First-principles data

Compound, Case, Theory, Remark, Result
Pt(111) without adsorbates, "one impact of a neutral 6.8 eV Xe atom, 45° off-normal incidence, aimed along a line 1.53 Å from one top-layer Pt atom and 1.54 Å from another, substrate temperature 0 K, depths relative to the highest substrate atom, negative above it", r2SCAN molecular dynamics, "one trajectory, not a mean", depth of the projectile (at 1.3 fs) -4.38 Å; depth of the projectile (at 24 fs) -3.87 Å; depth of the projectile (at 44.4 fs) -3.40 Å; depth of the projectile (at 64.9 fs) -2.94 Å; depth of the projectile (at 85.6 fs) -2.49 Å; depth of the projectile (at 107.6 fs) -2.08 Å
W(110) without adsorbates, "one impact of a neutral 35 eV Ar atom, 0° off-normal, 0 K slab, initial line of flight 0.87 Å from W in the top layer and 0.84 Å from W at z = 2.1 Å, depth z positive into the slab from the outermost host atom", r2SCAN molecular dynamics, "one trajectory, not a mean", depth of the projectile (at 1 fs) -4.17 Å; depth of the projectile (at 6 fs) -3.52 Å; depth of the projectile (at 11 fs) -2.87 Å; depth of the projectile (at 16 fs) -2.22 Å; depth of the projectile (at 21.3 fs) -1.58 Å; depth of the projectile (at 26.4 fs) -1.12 Å
rearranged form of amorphous SiO2 with F, "one impact of a neutral 35 eV Ar atom, incident along the normal, aimed at a point 0.1 Å from the middle of the widest gap between the top atoms, on a line that passes 1.84 Å from F 0.5 Å below the top and 1.56 Å from O 1.2 Å below the top, slab at 0 K, depths below the host's highest atom, negative above it", r2SCAN molecular dynamics, "one trajectory, not a mean; a learned potential made the glass", depth of the projectile (at 1 fs) -2.16 Å; depth of the projectile (at 6 fs) -1.51 Å; depth of the projectile (at 11 fs) -0.87 Å; depth of the projectile (at 16.1 fs) -0.22 Å; depth of the projectile (at 21.6 fs) 0.42 Å; depth of the projectile (at 27.3 fs) 1.05 Å
bare monoclinic HfO2(-111), "one impact of a neutral 35 eV Ar atom, incident along the normal, aimed at a point 0.1 Å from the highest atom, which is O, on a line that passes 0.10 Å from O at the top and 1.82 Å from Hf 0.9 Å below the top, slab at 0 K, depths below the host's highest atom, negative above it", r2SCAN molecular dynamics, "one trajectory, not a mean", depth of the projectile (at 57.4 fs) -0.23 Å; depth of the projectile (at 98 fs) -0.50 Å; depth of the projectile (at 137.3 fs) -1.07 Å; depth of the projectile (at 171 fs) -1.66 Å; depth of the projectile (at 205.6 fs) -2.28 Å